{"compound": "rutile stannic oxide", "space_group": "P4₂/mnm", "system": "N(O)-Hᵢ associate, charge +1, spin 1/2, about Cs symmetry, nucleus: Sn with 5 O at 2.02 to 2.24 Å and 1 N at 2.10 Å, 2.1 Å from the atom with the most spin, mean of 2 alike", "method": "DD-PBE0 on HSE06 geometries", "remark": "a lower, rearranged state exists", "Voronoi spin population of the atom [electrons]": -0.006}
{"compound": "m-hafnium dioxide", "system": "Mo(Hf) center, charge -1, spin 3/2, about C1 symmetry, nucleus: Hf with 7 O at 2.03 to 2.24 Å, 3.35 Å from the atom with the most spin", "method": "r2SCAN on HSE06 geometries", "Voronoi spin population of the atom [electrons]": 0.010}
{"compound": "2H-aluminium nitride", "system": "V(N) center, charge -2, spin 1/2, about Cs symmetry, nucleus: Al with 3 N at 1.95 to 1.96 Å, 2.69 Å from the atom with the most spin, mean of 2 alike", "method": "PBEsol on HSE06 geometries", "Voronoi spin population of the atom [electrons]": 0.170}
{"compound": "β-Ga2O3", "space_group": "C2/m", "system": "Cr on Ga's site, charge +1, spin 1, on the Ga site with 6 O at a mean 2.00 Å, about Cs symmetry, nucleus: Cr with 6 O at 1.85 to 2.02 Å, part of the defect and with the most spin", "method": "HSE06 hybrid DFT", "Voronoi spin population of the atom [electrons]": 2.016, "integrated s spin density inside the atomic PAW sphere [electrons]": 0.020, "p-orbital spin population in the atom's PAW sphere [electrons]": 0.023, "d-projected spin magnetization within the atom's PAW sphere [electrons]": 2.000}
{"compound": "elemental silicon-I", "system": "Au(Si)-N(Si) associate, charge -1, spin 1/2, about Cs symmetry, nucleus: Si with 4 Si at 2.31 to 2.36 Å, 3.83 Å from the atom with the most spin, mean of 2 alike", "method": "PBEsol on HSE06 geometries", "Voronoi spin population of the atom [electrons]": 0.019}
{"compound": "4H-carborundum", "space_group": "P6₃mc", "system": "Cr(Si) center, 4H polytype, charge -2, spin 2, on the quasi-cubic site of Si, about C3v symmetry, nucleus: Si with 4 C at 1.83 to 1.92 Å, 3.09 Å from the atom with the most spin, mean of 3 alike", "method": "HSE06 hybrid DFT", "Voronoi spin population of the atom [electrons]": 0.029, "integrated s spin density inside the atomic PAW sphere [electrons]": 0.004, "p-orbital spin population in the atom's PAW sphere [electrons]": 0.006, "d-projected spin magnetization within the atom's PAW sphere [electrons]": 0.003}
{"compound": "beta-trisilicon tetranitride", "system": "B(Si)-P(Si) associate, charge +1, spin 1/2, about C1 symmetry, nucleus: Si with 4 N at 1.71 to 1.82 Å, 1.82 Å from the atom with the most spin", "method": "r2SCAN on HSE06 geometries", "Voronoi spin population of the atom [electrons]": -0.002}
{"compound": "hexagonal lanthanum(III) oxide", "system": "V(O)-V(O) associate, charge +1, spin 1/2, on the O site with 6 La at a mean 2.73 Å and the O site with 4 La at a mean 2.39 Å, about Cs symmetry, nucleus: La with 6 O at 2.35 to 2.71 Å, with the most spin", "method": "PBEsol on HSE06 geometries", "Voronoi spin population of the atom [electrons]": 0.148}
{"compound": "corundum (aluminium oxide)", "system": "Fe(Al) center, charge +1, spin 1, about C1 symmetry, nucleus: Fe with 6 O at 1.84 to 1.92 Å, part of the defect and with the most spin", "method": "r2SCAN on HSE06 geometries", "Voronoi spin population of the atom [electrons]": 1.840}
{"compound": "zinc-blende Si₀.₅Ge₀.₅", "space_group": "F4̄3m", "system": "V(Si) center, an ordered alloy, charge -3, spin 1/2, about C2v symmetry, nucleus: Ge with 3 Si at 2.43 to 2.47 Å, with the most spin, mean of 2 alike", "method": "HSE06 hybrid DFT", "Voronoi spin population of the atom [electrons]": 0.201, "integrated s spin density inside the atomic PAW sphere [electrons]": 0.056, "p-orbital spin population in the atom's PAW sphere [electrons]": 0.077}
{"compound": "carbon", "space_group": "Fd3̄m", "system": "Cᵢ-Cᵢ associate, charge +1, spin 1/2, about C2h symmetry, nucleus: C with 4 C at 1.41 to 1.56 Å, 3.25 Å from the atom with the most spin, mean of 2 alike", "method": "r2SCAN on HSE06 geometries", "Voronoi spin population of the atom [electrons]": 0.020}
{"compound": "quartz (silicon dioxide)", "space_group": "P3₂21", "system": "B(Si)-Ga(Si) associate, charge -1, spin 1/2, about C1 symmetry, nucleus: Si with 4 O at 1.60 to 1.63 Å, 3.17 Å from the atom with the most spin", "method": "r2SCAN on HSE06 geometries", "Voronoi spin population of the atom [electrons]": -0.001}